With hybrid DFT (HSE06), we obtain for interstitial oxygen near the SiO₂-on-Si₀.₇₅Ge₀.₂₅(110) interface, Si₀.₇₅Ge₀.₂₅ strained to Si (1.8 Å into Si₀.₇₅Ge₀.₂₅ from interface 1, Si coordination 2 (charge 0) and 2 (charge -2)) (remark: one site in one model; one charge is only metastable; this method missed its lab check; includes rebonding) a vertical level above valence band of Si0.75Ge0.25 (charge -2 to -1) of 0.72 eV, a relaxation energy after the vertical transition (charge -2 to -1) of 0.53 eV and a mass-weighted displacement ΔQ between the charge states (-1/-2) of 4.7 amu^½ Å.